a-InGaZnO4 (cooling rate 3 K/ps), O atom (bonded to 2 Ga and 2 Zn; 2.78 Å from the defect) at interstitial H (charge -1; as a hydroxyl; nearest metals Ga at 2.4 Å, Ga at 2.4 Å, Zn at 2.6 Å, Ga at 3.2 Å and Ga at 3.3 Å) by DFT (r2SCAN) (remark: such values missed their lab check; a learned potential made the glass; it may ionize in a larger cell; metals trap two of the electrons, and in HSE06 such forms are almost never as stable as charge +1) => ¹⁷O QCC (C_Q) 3.20 MHz, quadrupolar asymmetry 0.40
non-crystalline In-Ga oxide of metal composition In:Ga = 1:1, O atom (bonded to 3 Ga; 3.93 Å from the defect) at an O vacancy (charge +2; the missing O was bonded to 1 In and 2 Ga; nearest metals Ga at 2.1 Å, In at 2.3 Å, Ga at 2.4 Å, Ga at 3.0 Å and In at 3.5 Å) by HSE06 on r2SCAN geometries (remark: such values missed their lab check; a learned potential made the glass) => ¹⁷O QCC (C_Q) 5.72 MHz